r²SCAN predicts that monoclinic ordered Hf0.5Ti0.5O2 [P21] has a shortest O nearest-neighbour distance of 1.884 Å and a maximum first-shell O–neighbour separation r_max of 2.210 Å. LDA predicts that monoclinic TaVO5 [Pm] has a shortest O nearest-neighbour distance of 1.676 Å and a maximum first-shell O–neighbour separation r_max of 2.090 Å. PBE+D3(BJ) predicts that PtNiO4 [C2/m] has a shortest O nearest-neighbour distance of 1.895 Å and a maximum first-shell O–neighbour separation r_max of 2.023 Å. GGA-PBE gives HfWO5 [Pm] a shortest O nearest-neighbour distance of 1.802 Å and a maximum first-shell O–neighbour separation r_max of 2.175 Å. GGA-PBE predicts that GeSi2O6 [C2] has a shortest O nearest-neighbour distance of 1.627 Å and a maximum first-shell O–neighbour separation r_max of 1.754 Å. r²SCAN gives monoclinic TiVO4 [P21/c] a shortest O nearest-neighbour distance of 1.898 Å and a maximum first-shell O–neighbour separation r_max of 1.980 Å. r²SCAN predicts that monoclinic YNbO4 [P21] (-3% biaxial strain parallel to (001)) (remark: doubtful) has a shortest O nearest-neighbour distance of 1.900 Å. GGA-PBEsol gives monoclinic Y2GeSiO7 [Cm] a shortest O nearest-neighbour distance of 1.640 Å and a maximum first-shell O–neighbour separation r_max of 1.756 Å. GGA-PBE predicts that monoclinic ZnSnO3 [C2/m] has a shortest O nearest-neighbour distance of 1.939 Å and a maximum first-shell O–neighbour separation r_max of 2.225 Å. GGA-PBEsol predicts that monoclinic LiGaSiO4 [C2/m] has a shortest O nearest-neighbour distance of 1.616 Å and a maximum first-shell O–neighbour separation r_max of 1.691 Å. GGA-PBE gives monoclinic ordered W0.5Mo0.5O3 [P21/m] (at 12 GPa) (remark: doubtful) a shortest O nearest-neighbour distance of 1.714 Å. GGA-PBEsol gives CoZnO2 [Cm] a shortest O nearest-neighbour distance of 1.927 Å and a maximum first-shell O–neighbour separation r_max of 2.001 Å. GGA-PBE predicts that ZrOHCl [Pmm2] (+1.6% biaxial strain in the (001) plane, other dimensions held) (remark: doubtful) has a shortest O nearest-neighbour distance of 0.989 Å and a maximum first-shell O–neighbour separation r_max of 0.989 Å.